Simulation summary

Crystal & Space group & Theory & Remark & Highest Γ-point phonon frequency [cm⁻¹] \\
\hline
LiInTe2 & No. 160 & r²SCAN & without LO-TO splitting & 367 \\